First-principles data

Formula; Case; Method; Remark; Interatomic force constant along the bond axis, from the Cartesian Hessian [eV/Å²]
AlN(10-10) slab with a single H adsorbed on every top-layer N and a single NH2 on every top-layer Al; band of the symmetric C-H stretch of CH3 bonded to N (one mode per cell) at the reacting site after the step N-H* + Hf(NEtMe)4 → N-Hf(NEtMe)3* + HNEtMe, lateral cell size 0.9 nm²; r2SCAN+rVV10; "noisy force constants; the product may have lower forms"; 26.5